DFT results

DD-r2SCANH with spin-orbit coupling gives Li3PSe4 (P-43m, no. 215) a calculated E_gap of 4.6 eV.
r2SCAN+rVV10 gives CoAgCl3 (P3m1, no. 156) (remark: the magnetic order is undecided) a net magnetic moment μ of 0.6 μ_B/atom.
r²SCAN gives In2AgLiTe4 (P-42c, no. 112) a D_calc of 5.27 g/cc and an energy of cohesion of 2.86 eV per atom.
r2SCAN+rVV10 gives AlCs6Sb3 (P2_1/m, no. 11) a D_calc of 4.54 g/cc, a formation energy ΔEcp relative to the most competing phases of -53 meV/atom and an energy of cohesion of 2.32 eV per atom.
r²SCAN predicts that FeCoKS2 (I-4m2, no. 119) (treated as non-magnetic) has a formation enthalpy of -0.6 eV per atom.
As measured, AuCdCsS2 (phase not stated) has a band gap of 3.0 eV. HSEsol predicts that AuCdCsS2 (Cmme, no. 67) has a calculated E_gap of 3.0 eV.
r2SCAN+U predicts that Ba4CoNbO8 (Cmmm) has a maximum on-site magnetic moment of 2.96 Bohr magnetons, a saturation magnetisation μ_0M_s of 0.00 T and an energy by which FM order is favored over the best competing order of -16 meV per magnetic atom.
r²SCAN predicts that RhNi3Rb4O8 (Amm2, no. 38) has a calculated minimum vertical gap between the valence and conduction bands of 0.12 eV.
r²SCAN predicts that PtAgF6 (Cmcm, no. 63) has a formation enthalpy of -1.4 eV per atom.
r2SCAN+D4 predicts that PH3Cl2 (R3m, no. 160) has a formation enthalpy of -0.5 eV per atom.
r2SCAN+U predicts that VFe2O4 (Imma, no. 74) has a cell volume per atom of 11 Å^3/atom.
r²SCAN gives TiTaBe2B2 (P63/mmc) a D_calc of 7.60 g/cc, a formation energy ΔEcp relative to the most competing phases of 40 meV/atom, an energy of cohesion of 6.10 eV per atom and an electronic DOS g(EF) of 0.25 per eV per atom.